Computed values

LaNi2H7 (Amm2) was studied in PET-MAD, harmonic (on a structure that the potential relaxed and DFT didn't), where its lowest Γ-point optical phonon frequency from a machine-learned potential (negative if imaginary) equals -257 cm-1, its MLIP highest zone-center phonon frequency without the non-analytical correction equals 1505 cm-1, its MLIP-predicted frequency of the softest cell-doubling mode (negative for an unstable mode) equals -269 cm-1, its most negative phonon frequency (MLIP, 0 if no imaginary modes) equals -269 cm-1 and its maximum phonon frequency (machine-learning potential) equals 1505 cm-1.

Al1 O6 Te1 Tm1 (P312, #149) was studied in a learned potential, harmonic, on a structure that the potential relaxed and DFT didn't, where its lowest Γ-point optical phonon frequency from a machine-learned potential (negative if imaginary) equals -68 cm-1, its MLIP highest zone-center phonon frequency without the non-analytical correction equals 676 cm-1, its MLIP-predicted frequency of the softest cell-doubling mode (negative for an unstable mode) equals -49 cm-1, its most negative phonon frequency (MLIP, 0 if no imaginary modes) equals -68 cm-1 and its maximum phonon frequency (machine-learning potential) equals 740 cm-1.

Within a learned potential, harmonic, on a structure that the potential relaxed and DFT didn't, anhydrous beryllium sulfate (Pc, #7) is found to have a lowest Γ-point optical phonon frequency from a machine-learned potential (negative if imaginary) of 132 cm-1, a MLIP highest zone-center phonon frequency without the non-analytical correction of 1282 cm-1, a MLIP-predicted frequency of the softest cell-doubling mode (negative for an unstable mode) of 60 cm-1, a most negative phonon frequency (MLIP, 0 if no imaginary modes) of 0 cm-1, a maximum phonon frequency (machine-learning potential) of 1322 cm-1 and a first moment of the normalised phonon DOS from a machine-learned potential of 612 cm-1.

Within PET-MAD, harmonic (on a structure that the potential relaxed and DFT didn't), magnesium silver antimonide (Cmcm, #63) is found to have a lowest Γ-point optical phonon frequency from a machine-learned potential (negative if imaginary) of 26 cm-1, a MLIP highest zone-center phonon frequency without the non-analytical correction of 235 cm-1, a MLIP-predicted frequency of the softest cell-doubling mode (negative for an unstable mode) of 13 cm-1, a most negative phonon frequency (MLIP, 0 if no imaginary modes) of 0 cm-1, a maximum phonon frequency (machine-learning potential) of 236 cm-1 and a first moment of the normalised phonon DOS from a machine-learned potential of 115 cm-1.